First-principles data

r2SCAN+U, with Er³⁺ and U = 5 eV run on rhombohedral Er1 Rb1 S2 (R-3m, #166), U: 5, valence: 3 finished: r2SCAN+U bandgap with 4f electrons treated as valence = 2.56 eV